DFT results

1. MgGaGeN3 (Cm, #8): DFT (r2SCAN) formation energy -0.66 eV per atom